{"formula": "C17H15NO4", "sg": "P1", "xc": "PBEsol+D3(BJ)", "theoretical energy gap [eV]": 2.40}
{"formula": "Nb5W4Co intermetallic", "sg": "P4/mmm", "case": "-3% biaxial strain in the (100) plane", "xc": "HSE06", "remark": "not the ground state; doubtful", "theoretical energy gap [eV]": 0.00}
{"formula": "FePd7 intermetallic", "sg": "Fm-3m", "case": "+2.25% biaxial strain in the (110) plane, other dimensions held", "xc": "HSE06", "theoretical energy gap [eV]": 0.00}
{"formula": "CdAg2SiS3Te", "sg": "P1", "xc": "HSE06", "theoretical energy gap [eV]": 2.15}
{"formula": "lanthanum nickel vanadium oxide (La2NiVO6)", "sg": "R-3", "case": "at 4.5 GPa", "xc": "MVS", "theoretical energy gap [eV]": 0.00}
{"formula": "SrSbS4", "sg": "P-1", "case": "-1.5% biaxial strain in the (001) plane", "xc": "HSE06", "theoretical energy gap [eV]": 1.79}
{"formula": "CH3SiNO", "sg": "Pnma", "xc": "DD-r2SCANH", "theoretical energy gap [eV]": 9.40}
{"formula": "Lu2TaNbO8", "sg": "P2", "xc": "SCAN", "theoretical energy gap [eV]": 3.98}